crystal & case & method & remark & 0 K thermochemical limit for the reaction [eV] \\
\hline
the gas-phase dissociative ionization e⁻ + AlH3(OH2) → AlH2(OH2) + H⁺ + 2 e⁻ & - & ωB97M-V//ωB97X-D3(BJ) & not checked against measurements & 17.26 \\
the gas-phase dissociative electron attachment e⁻ + SeI2 → SeI⁻ + I & - & PBE0-D3(BJ)//ωB97X-D3(BJ) & not checked against measurements & -0.80 \\
electron-impact ion-pair formation from gas-phase InH$_{3}$(C$_{2}$H$_{4}$) giving InH$_{2}$(C$_{2}$H$_{4}$)⁺ and H⁻ & - & ωB97M-V//ωB97X-D3(BJ) & not checked against measurements & 8.35 \\
gas-phase dissociative electron attachment e⁻ + iPr-amd → (CH3)2CHNCNCH(CH3)2 + CH3⁻ & parent molecule: the neutral radical of the N,N'-diisopropylacetamidinato ligand & ωB97M-V//ωB97X-D3(BJ) & not checked against measurements & 1.04 \\
RuO⁺ + OH⁻ channel in the electron-impact ion-pair dissociation of gas-phase RuO(OH) & - & ωB97M-V//ωB97X-D3(BJ) & not checked against measurements; a ground state's spin is unsure & 10.50 \\
gas-phase dissociative ionization e⁻ + AlH(SMe) → AlH + SMe⁺ + 2 e⁻ & - & B2GP-PLYP-D3(BJ)//ωB97X-D3(BJ) & not checked against measurements & 11.55 \\
Cl atom elimination from B(SiCl$_{3}$)Cl$_{2}$ upon gas-phase electron capture to leave the B(SiCl$_{3}$)Cl⁻ anion & - & ωB97M-V//ωB97X-D3(BJ) & not checked against measurements; a ground state's spin is unsure & 3.37 \\
H atom elimination from C$_{6}$HF$_{5}$ upon gas-phase electron capture to leave the C$_{6}$F$_{5}$⁻ anion & parent molecule: pentafluorobenzene & B2GP-PLYP-D3(BJ)//ωB97X-D3(BJ) & not checked against measurements & 1.86 \\
the gas-phase dissociative ionization e⁻ + InMe2(NMe3) → InMe(NMe3) + CH3⁺ + 2 e⁻ & - & r2SCAN-D4//ωB97X-D3(BJ) & not checked against measurements & 11.39 \\
ZrF$_{3}$⁺ + OH⁻ channel in the electron-impact ion-pair dissociation of gas-phase ZrF$_{3}$(OH) & - & B2GP-PLYP-D3(BJ)//ωB97X-D3(BJ) & not checked against measurements & 11.76 \\
CH$_{3}$⁺ + CH$_{2}$⁻ channel in the electron-impact ion-pair dissociation of gas-phase C$_{2}$H$_{5}$ & parent molecule: ethyl radical & CCSD(T)//ωB97X-D3(BJ) & not checked against measurements & 13.37 \\
the gas-phase ion-pair formation e⁻ + BF → B⁺ + F⁻ + e⁻ & - & r2SCAN-D4//ωB97X-D3(BJ) & not checked against measurements & 13.20 \\
electron-attachment-induced NCO loss from gas-phase In(NCO)$_{3}$ giving In(NCO)$_{2}$⁻ & - & B2GP-PLYP-D3(BJ)//ωB97X-D3(BJ) & not checked against measurements & 0.01 \\
gas-phase dissociative electron attachment e⁻ + InMe2(OMe) → InMe(OMe) + CH3⁻ & - & CCSD(T)//ωB97X-D3(BJ) & not checked against measurements & 2.60 \\
the gas-phase dissociative ionization e⁻ + SnH(SiH3) → Sn(SiH3) + H⁺ + 2 e⁻ & - & ωB97M-V//ωB97X-D3(BJ) & not checked against measurements & 16.01 \\
O⁺ fragment ion production via e⁻ + HSO$_{2}$ → S(O)H + O⁺ + 2e⁻ in the gas phase & - & ωB97M-V//ωB97X-D3(BJ) & not checked against measurements & 17.52 \\
gas-phase dissociative ionization e⁻ + GeH2(NHMe2) → GeH(NHMe2)⁺ + H + 2 e⁻ & - & ωB97M-V//ωB97X-D3(BJ) & not checked against measurements & 9.03 \\
the gas-phase dissociative ionization e⁻ + TiO(OH)2 → TiO(OH) + OH⁺ + 2 e⁻ & - & CCSD(T)//ωB97X-D3(BJ) & not checked against measurements; some of this molecule's thresholds have a large triples correction & 18.45 \\
the gas-phase dissociative electron attachment e⁻ + TiCl3(NHtBu) → TiCl2(NHtBu) + Cl⁻ & - & r2SCAN-D4//ωB97X-D3(BJ) & not checked against measurements & 0.78 \\
gas-phase dissociative ionization e⁻ + AlMe(OMe)2 → AlMe(OMe)⁺ + OCH3 + 2 e⁻ & - & r2SCAN-D4//ωB97X-D3(BJ) & not checked against measurements & 11.15 \\
the gas-phase dissociative electron attachment e⁻ + AsCl2Br → AsCl2⁻ + Br & - & r2SCAN-D4//ωB97X-D3(BJ) & not checked against measurements; a ground state's spin is unsure & 1.03 \\
Cl atom elimination from GeOCl upon gas-phase electron capture to leave the GeO⁻ anion & - & r2SCAN-D4//ωB97X-D3(BJ) & not checked against measurements & 1.31 \\
the gas-phase ion-pair formation e⁻ + SiHF2I → SiF2I⁺ + H⁻ + e⁻ & - & CCSD(T)//ωB97X-D3(BJ) & not checked against measurements & 11.34 \\
electron-attachment-induced CO loss from gas-phase SiCl$_{2}$(CO) giving SiCl$_{2}$⁻ & - & ωB97M-V//ωB97X-D3(BJ) & not checked against measurements & -1.02 \\
gas-phase dissociative ionization e⁻ + AsH2(SiMe3) → AsH2⁺ + SiMe3 + 2 e⁻ & - & CCSD(T)//ωB97X-D3(BJ) & not checked against measurements & 12.27 \\
gas-phase dissociative electron attachment e⁻ + P(vinyl)2 → P(vinyl)⁻ (rearranged) + C2H3 & - & B2GP-PLYP-D3(BJ)//ωB97X-D3(BJ) & not checked against measurements & 2.41 \\
the gas-phase ion-pair formation e⁻ + Hf(NMe2)3(OiPr) → Hf(NMe2)3⁺ + OiPr⁻ + e⁻ & - & r2SCAN-D4//ωB97X-D3(BJ) & not checked against measurements & 8.72 \\
electron-induced ion-pair dissociation of gaseous Ir(SiH$_{3}$)(CO)$_{2}$ into CO⁺ and Ir(SiH$_{3}$)(CO)⁻ & - & B2GP-PLYP-D3(BJ)//ωB97X-D3(BJ) & not checked against measurements; includes a large, rough spin-orbit shift & 14.19 \\
O⁺ fragment ion production via e⁻ + OsOF → OsF + O⁺ + 2e⁻ in the gas phase & - & CCSD(T)//ωB97X-D3(BJ) & not checked against measurements; some of this molecule's thresholds have a large triples correction; includes a large, rough spin-orbit shift & 19.56 \\
gas-phase dissociative electron attachment e⁻ + Ti(OMe)4 → Ti(OMe)3⁻ + OCH3 & - & PBE0-D3(BJ)//ωB97X-D3(BJ) & not checked against measurements & 3.90 \\
electron-impact ion-pair formation from gas-phase ZnBrI giving ZnBr⁺ and I⁻ & - & B2GP-PLYP-D3(BJ)//ωB97X-D3(BJ) & not checked against measurements & 8.95 \\
gas-phase dissociative electron attachment e⁻ + MgH(OiPr) → MgH + OiPr⁻ & - & B2GP-PLYP-D3(BJ)//ωB97X-D3(BJ) & not checked against measurements & 2.48 \\